DFT (PBEsol) predicts that tetragonal NiRuIr2 intermetallic in I4/mmm has a calculated band gap of 0.00 eV.